Relaxed structures from a DFT study of a Si vacancy near the interface of Si3N4 on Si(001)

They can include metastable forms and reference structures, such as a clean host or a free molecule. Learned potentials proposed many of the starting structures, and made any amorphous part.

A periodic cell (H18N72Si162, charge +1, net moment 1 μB), relaxed in r2SCAN:
252
Lattice="11.5491 0 0 0 11.5491 0 0.5542 0.4135 28.1478" pbc="T T T"
N 6.828 3.541 0.021
Si 6.551 8.962 0.025
N 11.376 5.06 0.11
N 6.539 10.649 0.118
H 0.04 6.037 0.274
N 4.009 3.985 0.432
N 4.135 0.249 0.548
Si 9.707 0.446 0.794
Si 9.741 8.464 0.905
Si 9.9 4.555 0.983
Si 2.459 3.492 1.131
Si 5.605 3.81 1.203
Si 2.53 11.54 1.217
Si 2.82 7.713 1.352
Si 5.618 11.42 1.397
Si 5.222 7.827 1.552
Si 9.96 2.345 2.238
Si 2.123 5.656 2.386
Si 9.767 6.376 2.401
Si 5.881 5.793 2.533
Si 9.652 10.157 2.486
Si 5.976 1.914 2.574
Si 2.168 9.634 2.581
Si 2.267 1.816 2.699
Si 5.716 9.671 2.931
Si 8.029 2.111 3.738
Si 0.176 5.999 3.741
Si 0.205 2.1 3.807
Si 7.879 5.998 3.804
Si 0.107 9.828 3.792
Si 3.973 5.725 3.927
Si 7.834 9.792 3.959
Si 4.144 1.888 4.068
Si 3.847 9.691 4.238
Si 0.179 0.167 5.227
Si 7.912 0.207 5.249
Si 0.191 4.039 5.164
Si 7.949 4.008 5.156
Si 0.175 7.865 5.192
Si 4.066 3.87 5.344
Si 7.861 7.829 5.282
Si 3.968 7.649 5.36
Si 4.021 11.62 5.517
Si 2.085 3.941 6.615
Si 6.05 3.935 6.607
Si 9.843 3.949 6.582
Si 9.817 7.772 6.609
Si 9.826 11.645 6.641
Si 2.033 0.121 6.725
Si 6.032 0.102 6.715
Si 2.036 7.764 6.662
Si 5.95 7.751 6.661
Si 6.008 2.045 8.04
Si 9.836 2.031 8.008
Si 2.076 2.054 8.048
Si 2.087 5.836 8.015
Si 6.017 5.82 8.02
Si 9.837 5.839 7.996
Si 2.097 9.685 8.022
Si 5.997 9.677 8.026
Si 9.829 9.683 8.008
Si 4.055 5.804 9.334
Si 0.188 2.016 9.431
Si 4.047 2.019 9.37
Si 7.923 2.009 9.414
Si 0.191 5.804 9.399
Si 7.936 5.811 9.408
Si 0.2 9.635 9.405
Si 7.909 9.639 9.403
Si 4.047 9.658 9.362
Si 4.095 7.697 10.714
Si 0.238 11.583 10.723
Si 4.053 11.596 10.689
Si 7.893 11.591 10.734
Si 0.213 3.925 10.823
Si 4.026 3.923 10.766
Si 7.924 3.908 10.832
Si 0.235 7.698 10.791
Si 7.937 7.714 10.799
Si 9.85 11.591 12.04
Si 5.936 3.895 12.147
Si 2.211 7.602 12.114
Si 5.981 7.653 12.145
Si 2.173 11.537 12.095
Si 5.942 11.545 12.089
Si 2.143 3.88 12.211
Si 9.869 3.929 12.213
Si 9.867 7.737 12.178
Si 5.853 1.926 13.436
Si 9.884 1.907 13.44
Si 2.258 9.544 13.379
Si 2.138 1.889 13.497
Si 6.018 9.594 13.456
Si 9.942 9.728 13.453
Si 5.919 5.757 13.62
Si 9.859 5.853 13.621
Si 2.205 5.766 13.673
Si 7.862 1.92 14.596
Si 0.377 9.575 14.728
Si 7.991 9.652 14.753
Si 3.985 1.855 14.947
Si 11.783 1.863 14.871
Si 7.87 5.765 14.95
Si 4.118 9.502 14.86
Si 11.799 5.906 15.012
Si 4.094 5.672 15.22
Si 7.831 11.636 15.996
Si 7.819 3.68 16.101
Si 11.637 3.825 16.061
Si 7.989 7.778 16.18
Si 3.892 11.395 16.203
Si 0.406 7.853 16.434
Si 4.316 7.733 16.491
Si 3.94 3.578 16.626
Si 1.597 10.533 16.563
Si 11.832 0.769 17.039
H 9.847 9.713 17.238
Si 9.734 3.202 17.335
N 1.472 8.971 17.312
Si 9.88 8.209 17.402
Si 9.532 0.726 17.487
Si 5.977 11.566 17.471
Si 6.269 8.388 17.597
Si 6.127 3.136 17.666
Si 1.643 3.352 17.72
H 1.061 6.851 17.741
N 3.63 7.596 18.117
N 6.235 10.028 18.249
N 0.962 1.79 18.354
N 6.24 1.468 18.484
Si 2.014 7.921 18.603
N 9.767 4.106 18.88
N 6.628 4.279 18.932
N 1.293 4.592 18.907
N 6.161 7.333 18.98
H 6.919 10.076 19.015
N 4.077 5.197 19.358
Si 4.571 6.872 19.375
H 6.985 6.958 19.427
Si 9.797 11.203 19.562
Si 8.195 4.097 19.675
Si 11.306 4.379 19.744
Si 9.749 8.709 19.682
N 11.083 9.938 19.693
N 2.32 9.226 19.912
Si 0.511 1.494 20.048
Si 2.441 5.255 20.026
N 1.82 6.87 20.088
Si 1.097 10.283 20.104
Si 6.394 1.72 20.223
Si 5.34 4.339 20.16
N 8.656 10.062 20.163
N 10.479 0.902 20.455
H 9.83 1.665 20.641
N 7.811 2.645 20.632
N 5.079 2.758 20.681
N 11.936 3.036 20.653
N 1.481 11.751 20.841
H 3.923 10.42 20.879
N 9.147 7.777 21.015
N 8.345 5.089 21.097
N 4.204 7.309 21.09
Si 2.64 8.011 21.116
H 6.009 8.732 21.085
N 10.961 5.228 21.258
N 5.988 0.647 21.536
Si 8.233 9.231 21.646
N 2.873 4.724 21.683
N 5.678 5.161 21.655
H 6.487 5.769 21.678
Si 9.544 6.201 21.695
N 6.515 9.287 21.774
N 3.931 10.608 21.885
Si 8.244 3.638 22.009
Si 11.198 3.63 22.042
Si 4.202 5.879 22.145
Si 4.872 1.895 22.155
Si 2.625 11.716 22.222
N 3.139 1.798 22.298
Si 5.645 10.677 22.308
N 9.752 2.899 22.404
H 11.391 8.921 22.466
Si 2.446 3.346 22.709
N 2.251 8.321 22.729
H 10.94 11.724 22.786
N 11.184 8.033 22.909
N 0.79 3.187 23.188
N 8.891 9.578 23.247
N 9.26 6.438 23.436
N 7.923 3.849 23.724
Si 1.071 7.558 23.679
N 2.062 11.023 23.738
N 5.404 2.101 23.814
Si 9.757 8.114 23.817
N 10.843 11.582 23.793
N 8.197 1.012 23.863
Si 9.077 2.486 23.916
N 4.16 6.118 23.87
N 1.335 5.938 24.007
N 6.019 10.909 24.007
Si 2.617 9.389 24.061
H 4.345 7.985 24.165
Si 9.184 11.134 24.175
N 3.078 3.689 24.258
Si 6.56 0.959 24.451
Si 8.34 5.361 24.49
H 0.548 5.476 24.457
N 4.225 8.937 24.514
Si 2.78 5.343 24.704
Si 0.758 11.647 24.742
Si 11.975 2.861 24.806
N 7.004 6.36 24.874
Si 4.407 2.896 25.018
Si 5.433 5.75 24.974
N 10.271 2.589 25.059
N 1.374 8.567 25.069
Si 5.473 9.828 25.233
N 1.262 1.588 25.509
N 10.094 8.449 25.512
N 5.181 4.239 25.741
N 11.923 4.203 25.866
N 8.789 10.88 25.852
N 9.071 4.926 26.02
Si 11.683 9.089 26.143
N 11.897 10.774 26.101
N 6.554 1.062 26.198
Si 10.296 3.796 26.239
N 3.891 1.816 26.28
N 6.959 8.88 26.272
Si 8.809 9.261 26.331
Si 6.735 7.124 26.436
N 2.77 5.42 26.455
N 5.139 6.612 26.542
N 4.69 10.633 26.484
Si 2.275 1.782 26.921
H 3.94 10.12 26.929
Si 7.976 0.418 27.032
Si 4.995 0.693 26.966
Si 4.403 5.14 27.041
Si 1.389 4.647 27.143
H 10.275 3.298 27.618
Si 8.54 5.108 27.686
N 7.737 6.604 27.692
Si 11.994 11.09 27.786
N 9.022 1.339 27.917
N 2.027 3.244 27.918
N 11.618 9.251 27.939
N 8.843 9.015 28.038
N 2.018 11.933 27.971
H 7.73 2.99 28.117
H 8.34 7.327 28.075
H 2.98 8.28 28.069

A periodic cell (H18N72Si162, charge -1, net moment 1 μB), relaxed in r2SCAN:
252
Lattice="11.5491 0 0 0 11.5491 0 0.5542 0.4135 28.1478" pbc="T T T"
N 6.834 3.528 0.025
Si 6.561 8.945 0.014
N 11.38 5.045 0.095
N 6.547 10.631 0.114
H 0.051 6.02 0.265
N 4.014 3.977 0.433
N 4.141 0.233 0.544
Si 9.709 0.448 0.787
Si 9.748 8.46 0.908
Si 9.906 4.546 0.981
Si 2.461 3.484 1.127
Si 5.609 3.802 1.203
Si 2.533 11.529 1.213
Si 2.818 7.707 1.345
Si 5.625 11.407 1.393
Si 5.221 7.821 1.543
Si 9.96 2.344 2.227
Si 2.116 5.65 2.374
Si 9.769 6.371 2.385
Si 5.878 5.789 2.527
Si 9.649 10.165 2.47
Si 5.971 1.905 2.57
Si 2.164 9.631 2.574
Si 2.259 1.807 2.688
Si 5.713 9.665 2.925
Si 8.022 2.118 3.735
Si 0.17 6.006 3.739
Si 0.196 2.104 3.805
Si 7.875 6.005 3.797
Si 0.101 9.832 3.789
Si 3.964 5.73 3.917
Si 7.833 9.795 3.951
Si 4.131 1.89 4.06
Si 3.843 9.691 4.23
Si 0.166 0.171 5.221
Si 7.896 0.212 5.242
Si 0.175 4.045 5.159
Si 7.931 4.019 5.153
Si 0.162 7.87 5.187
Si 4.044 3.874 5.328
Si 7.848 7.836 5.274
Si 3.948 7.655 5.351
Si 4.002 11.625 5.506
Si 9.808 0.108 6.638
Si 2.068 3.955 6.611
Si 6.017 3.953 6.599
Si 9.821 3.968 6.583
Si 5.93 7.765 6.65
Si 9.8 7.783 6.609
Si 2.018 0.132 6.722
Si 6.01 0.118 6.708
Si 2.024 7.774 6.661
Si 9.81 2.047 8.005
Si 2.053 2.069 8.043
Si 5.977 2.066 8.031
Si 5.97 5.839 8.014
Si 2.063 5.85 8.016
Si 9.809 5.858 8.006
Si 2.073 9.696 8.021
Si 5.965 9.691 8.017
Si 9.803 9.696 8.007
Si 4.02 2.048 9.374
Si 7.887 2.028 9.407
Si 11.714 2.04 9.427
Si 4.017 5.847 9.357
Si 7.88 5.82 9.396
Si 11.722 5.828 9.406
Si 4.021 9.687 9.367
Si 7.871 9.655 9.396
Si 11.725 9.657 9.405
Si 4.022 11.624 10.695
Si 7.842 11.611 10.725
Si 11.75 11.609 10.721
Si 7.893 3.926 10.832
Si 11.746 3.949 10.826
Si 4.008 3.956 10.774
Si 4.029 7.747 10.755
Si 7.853 7.722 10.78
Si 11.745 7.724 10.803
Si 9.801 11.603 12.015
Si 9.786 7.708 12.12
Si 2.137 11.599 12.096
Si 5.901 11.562 12.108
Si 2.13 3.94 12.219
Si 5.911 3.905 12.164
Si 9.846 3.947 12.2
Si 2.144 7.708 12.185
Si 5.921 7.691 12.179
Si 9.854 1.926 13.413
Si 9.789 9.693 13.36
Si 2.143 1.946 13.498
Si 5.83 1.933 13.469
Si 5.906 9.631 13.517
Si 2.14 9.681 13.479
Si 5.903 5.773 13.629
Si 9.835 5.872 13.615
Si 2.187 5.829 13.688
Si 7.858 1.922 14.601
Si 11.691 9.671 14.672
Si 11.764 1.93 14.812
Si 7.919 9.648 14.754
Si 3.967 1.869 14.998
Si 7.859 5.769 14.957
Si 11.778 6.015 15.011
Si 4.003 9.564 14.959
Si 4.087 5.705 15.22
Si 11.638 3.895 16.037
Si 7.883 11.638 16
Si 7.837 3.679 16.108
Si 7.983 7.775 16.195
Si 0.354 8.056 16.377
Si 3.942 11.447 16.362
Si 4.287 7.749 16.519
Si 3.954 3.613 16.637
Si 11.876 0.75 16.892
Si 9.768 3.189 17.325
N 1.569 8.951 17.252
H 9.694 9.74 17.294
Si 9.861 8.244 17.436
Si 1.86 10.67 17.389
Si 9.608 0.702 17.469
Si 6.06 11.572 17.48
Si 6.26 8.391 17.607
Si 6.153 3.138 17.676
Si 1.655 3.368 17.672
H 0.969 6.895 17.847
N 3.61 7.498 18.116
N 0.976 1.815 18.26
N 6.287 10.03 18.268
N 6.292 1.476 18.495
Si 1.991 7.84 18.62
N 9.797 4.091 18.875
N 6.659 4.276 18.944
N 1.324 4.577 18.886
N 6.151 7.323 18.98
H 7.019 10.064 18.991
N 4.106 5.151 19.377
Si 4.568 6.836 19.384
H 6.981 6.984 19.443
Si 1.314 10.403 19.649
Si 9.914 11.161 19.555
Si 8.229 4.088 19.675
Si 11.343 4.365 19.733
Si 9.869 8.723 19.718
N 11.177 9.914 19.689
N 2.339 9.124 19.923
Si 0.6 1.48 19.992
Si 2.467 5.199 20.041
N 1.827 6.782 20.139
Si 6.432 1.706 20.232
Si 5.376 4.317 20.177
N 8.734 10.063 20.175
N 10.561 0.901 20.413
H 9.898 1.663 20.537
N 7.843 2.637 20.636
N 0.435 3.02 20.628
N 5.113 2.736 20.693
N 1.589 11.757 20.729
H 3.906 10.256 20.905
N 9.204 7.768 21.023
H 6.062 8.728 21.044
N 8.379 5.079 21.098
N 4.213 7.268 21.101
Si 2.628 7.959 21.12
N 10.989 5.196 21.257
N 6.019 0.627 21.54
Si 8.28 9.223 21.629
N 2.911 4.667 21.697
N 5.714 5.135 21.675
H 6.505 5.767 21.684
Si 9.584 6.187 21.695
N 6.558 9.271 21.752
N 3.956 10.563 21.881
Si 8.28 3.627 22.006
Si 11.233 3.591 22.019
Si 4.223 5.846 22.145
Si 2.624 11.673 22.148
Si 4.893 1.864 22.157
N 3.171 1.752 22.316
Si 5.665 10.649 22.286
N 9.783 2.878 22.402
H 11.432 8.85 22.389
Si 2.476 3.296 22.714
N 2.287 8.268 22.748
H 10.967 11.666 22.771
N 11.216 8.009 22.913
N 0.815 3.148 23.178
N 8.912 9.56 23.249
N 9.285 6.42 23.439
N 7.954 3.829 23.722
Si 1.096 7.533 23.689
N 2.066 10.994 23.702
N 5.429 2.083 23.817
Si 9.784 8.101 23.807
N 10.857 11.569 23.783
N 8.216 0.991 23.863
Si 9.103 2.46 23.906
N 4.179 6.085 23.874
N 1.351 5.911 24.011
Si 2.636 9.37 24.038
N 6.037 10.884 23.995
H 4.359 7.964 24.165
Si 9.205 11.114 24.169
N 3.092 3.657 24.268
Si 6.578 0.933 24.443
H 0.562 5.441 24.446
Si 8.365 5.341 24.485
N 4.239 8.911 24.522
Si 2.796 5.314 24.699
Si 0.782 11.621 24.719
Si 11.993 2.833 24.795
N 7.023 6.332 24.874
Si 4.427 2.872 25.019
Si 5.451 5.721 24.973
N 10.29 2.561 25.058
N 1.396 8.547 25.077
Si 5.487 9.81 25.222
N 1.281 1.562 25.5
N 10.113 8.431 25.511
N 5.198 4.215 25.747
N 11.94 4.177 25.856
N 8.807 10.863 25.852
N 9.089 4.899 26.021
Si 11.701 9.075 26.138
N 11.915 10.76 26.089
N 6.565 1.036 26.192
Si 10.315 3.769 26.236
N 3.906 1.794 26.28
N 6.976 8.859 26.267
Si 8.827 9.243 26.326
Si 6.752 7.103 26.43
N 2.784 5.402 26.453
N 5.157 6.59 26.54
N 4.708 10.61 26.481
Si 2.288 1.763 26.912
H 3.944 10.102 26.905
Si 7.987 0.4 27.029
Si 5.008 0.67 26.963
Si 4.415 5.123 27.038
Si 1.399 4.629 27.133
H 10.312 3.278 27.615
Si 8.553 5.086 27.684
N 7.754 6.585 27.688
Si 11.999 11.085 27.773
N 9.02 1.335 27.909
N 2.036 3.227 27.911
N 11.623 9.25 27.937
N 8.851 8.997 28.034
N 2.027 11.918 27.964
H 7.737 2.977 28.125
H 8.36 7.31 28.065
H 2.98 8.28 28.062

A periodic cell (H18N72Si162, charge -1, net moment 1 μB), relaxed in r2SCAN:
252
Lattice="11.5491 0 0 0 11.5491 0 0.5542 0.4135 28.1478" pbc="T T T"
N 6.824 3.548 0.009
Si 6.544 8.967 0.028
N 11.371 5.065 0.09
N 6.52 10.654 0.101
H 0.064 6.028 0.286
N 4.01 3.973 0.425
N 4.126 0.269 0.535
Si 9.694 0.467 0.796
Si 9.731 8.481 0.918
Si 9.9 4.566 0.984
Si 2.456 3.49 1.13
Si 5.607 3.81 1.2
Si 2.521 11.544 1.208
Si 2.817 7.709 1.34
Si 5.608 11.427 1.39
Si 5.215 7.825 1.544
Si 9.964 2.361 2.226
Si 2.124 5.652 2.376
Si 9.772 6.387 2.387
Si 5.885 5.793 2.523
Si 9.649 10.183 2.474
Si 5.977 1.914 2.565
Si 2.165 9.636 2.56
Si 2.261 1.813 2.689
Si 5.713 9.676 2.915
Si 8.031 2.115 3.726
Si 0.178 5.999 3.738
Si 0.2 2.101 3.802
Si 7.883 5.998 3.793
Si 0.109 9.828 3.783
Si 3.976 5.721 3.917
Si 7.835 9.792 3.942
Si 4.141 1.885 4.056
Si 3.844 9.68 4.22
Si 7.957 4.008 5.146
Si 0.188 0.164 5.218
Si 7.917 0.204 5.233
Si 0.202 4.035 5.159
Si 0.188 7.864 5.182
Si 4.074 3.864 5.337
Si 3.968 7.646 5.348
Si 7.868 7.831 5.265
Si 4.021 11.61 5.496
Si 2.095 3.928 6.615
Si 6.059 3.926 6.605
Si 9.849 3.942 6.574
Si 5.956 7.746 6.643
Si 9.826 7.767 6.594
Si 9.832 11.636 6.627
Si 2.043 0.107 6.717
Si 2.047 7.75 6.66
Si 6.034 11.638 6.692
Si 2.099 2.037 8.044
Si 6.022 2.019 8.025
Si 9.851 2.021 7.993
Si 2.107 5.825 8.013
Si 6.032 5.821 8.007
Si 9.851 5.836 7.98
Si 2.111 9.671 8.016
Si 6.007 9.668 8.01
Si 9.841 9.676 7.991
Si 4.078 5.793 9.334
Si 0.204 1.992 9.418
Si 4.072 1.992 9.372
Si 7.936 1.968 9.402
Si 0.206 5.792 9.387
Si 7.95 5.81 9.395
Si 0.213 9.623 9.395
Si 4.063 9.644 9.358
Si 7.919 9.626 9.39
Si 4.121 7.688 10.717
Si 0.26 11.564 10.724
Si 4.088 11.57 10.699
Si 0.229 3.907 10.799
Si 4.061 3.905 10.758
Si 7.91 3.885 10.784
Si 0.25 7.686 10.783
Si 7.956 7.715 10.8
Si 7.937 11.554 10.752
Si 9.846 3.871 12.127
Si 2.226 7.595 12.102
Si 2.195 11.517 12.092
Si 5.981 11.522 12.099
Si 9.902 11.519 12.078
Si 2.169 3.855 12.175
Si 5.96 3.886 12.156
Si 6.006 7.646 12.155
Si 9.891 7.732 12.177
Si 5.883 1.909 13.438
Si 9.877 1.888 13.399
Si 2.333 9.525 13.386
Si 2.167 1.879 13.481
Si 9.774 5.782 13.509
Si 6.096 9.578 13.483
Si 2.227 5.738 13.633
Si 5.932 5.756 13.643
Si 10.051 9.671 13.555
Si 7.891 1.887 14.601
Si 11.774 1.859 14.796
Si 11.713 5.729 14.802
Si 8.068 9.619 14.8
Si 4.01 1.864 14.942
Si 0.563 9.504 14.876
Si 4.182 9.526 14.867
Si 7.887 5.759 14.978
Si 4.089 5.679 15.232
Si 11.603 3.786 16.027
Si 7.884 11.616 16.021
Si 7.829 3.654 16.094
Si 0.325 7.56 16.182
Si 3.932 11.419 16.211
Si 8.099 7.762 16.26
Si 4.391 7.759 16.483
Si 3.946 3.594 16.613
Si 1.639 10.638 16.691
Si 11.829 0.858 16.96
H 1.521 7.27 17.057
H 10.086 9.68 17.216
Si 9.723 3.16 17.347
Si 9.574 0.681 17.542
Si 10.032 8.194 17.472
Si 6.015 11.559 17.465
Si 6.13 3.128 17.646
Si 6.338 8.381 17.622
Si 1.641 3.414 17.671
N 3.694 7.737 18.13
N 1.502 9.685 18.121
N 0.948 1.87 18.294
N 6.28 10.027 18.258
N 6.26 1.469 18.474
N 1.268 4.675 18.849
Si 2.255 8.279 18.822
N 9.76 4.111 18.869
N 6.62 4.286 18.911
N 6.186 7.351 19.027
H 6.998 10.092 18.995
N 4.073 5.241 19.317
Si 4.59 6.906 19.402
H 6.999 6.957 19.475
Si 8.186 4.111 19.663
Si 11.305 4.405 19.717
Si 9.887 11.172 19.658
Si 9.862 8.731 19.771
Si 1.248 10.296 19.785
Si 0.566 1.523 20.003
Si 2.429 5.323 19.968
N 1.851 6.971 20.023
N 11.126 9.928 19.982
Si 5.318 4.333 20.121
Si 6.388 1.727 20.209
N 2.511 9.296 20.25
N 8.668 10.058 20.158
N 10.532 0.952 20.46
H 9.866 1.714 20.562
N 5.045 2.749 20.638
N 7.794 2.667 20.625
N 0.419 3.075 20.618
N 1.587 11.785 20.644
N 9.156 7.78 21.036
H 6.05 8.834 20.992
H 3.854 10.228 21.034
N 8.34 5.107 21.085
N 4.22 7.266 21.131
N 10.963 5.249 21.235
Si 2.663 7.968 21.244
N 5.994 0.665 21.526
N 2.845 4.749 21.643
N 5.676 5.108 21.638
Si 8.237 9.236 21.642
H 6.47 5.738 21.653
Si 9.544 6.207 21.697
N 6.52 9.309 21.761
Si 11.202 3.642 22.009
Si 8.233 3.655 21.997
N 3.959 10.633 21.973
Si 4.847 1.889 22.128
Si 4.21 5.836 22.147
Si 2.596 11.703 22.145
N 3.115 1.796 22.279
Si 5.659 10.702 22.316
N 9.75 2.928 22.381
H 11.434 8.904 22.447
Si 2.43 3.349 22.673
N 2.299 8.229 22.844
H 10.927 11.681 22.767
N 11.213 8.045 22.942
N 0.78 3.198 23.167
N 8.886 9.579 23.245
N 9.27 6.441 23.438
N 7.921 3.856 23.714
N 2.002 11.005 23.684
N 8.192 1.026 23.848
N 5.388 2.094 23.79
Si 1.067 7.551 23.762
Si 9.766 8.126 23.814
N 10.816 11.595 23.778
Si 9.081 2.493 23.89
N 4.171 6.094 23.866
N 1.319 5.926 24.047
N 6.052 10.909 24.013
Si 2.621 9.399 24.083
N 3.075 3.687 24.222
H 4.355 8.006 24.166
Si 9.167 11.14 24.167
Si 6.558 0.971 24.444
H 0.553 5.448 24.518
Si 8.347 5.363 24.487
N 4.229 8.939 24.556
Si 2.784 5.333 24.7
Si 0.734 11.645 24.72
Si 11.972 2.86 24.786
N 7.007 6.356 24.867
N 10.27 2.591 25.038
Si 4.396 2.89 24.994
Si 5.439 5.735 24.973
N 1.376 8.581 25.128
Si 5.489 9.836 25.24
N 1.261 1.586 25.482
N 10.085 8.459 25.516
N 5.179 4.222 25.727
N 8.769 10.888 25.843
N 11.922 4.188 25.864
N 9.074 4.919 26.014
N 11.865 10.798 26.095
N 6.548 1.086 26.188
Si 10.294 3.783 26.234
Si 11.666 9.112 26.163
N 3.88 1.819 26.26
N 6.951 8.88 26.264
Si 8.797 9.27 26.33
N 2.777 5.4 26.448
Si 6.735 7.123 26.43
N 5.146 6.592 26.539
N 4.693 10.653 26.474
Si 2.266 1.78 26.905
H 3.951 10.135 26.926
Si 7.964 0.428 27.029
Si 4.991 0.712 26.959
Si 4.408 5.12 27.036
Si 1.388 4.639 27.139
H 10.279 3.281 27.607
Si 8.546 5.109 27.684
N 7.75 6.609 27.675
Si 11.977 11.115 27.784
N 9.009 1.349 27.906
N 2.023 3.237 27.91
N 11.604 9.278 27.945
N 8.834 9.026 28.035
N 2.013 11.934 27.953
H 7.731 2.998 28.108
H 8.345 7.335 28.064
H 2.977 8.272 28.056
